Calculated properties

At the HISS level, Nb4V2Mo3 intermetallic in P-3m1, #164 shows a density of states N(E) averaged over approximately EF ± 0.2 eV of 0.862 states/eV per atom.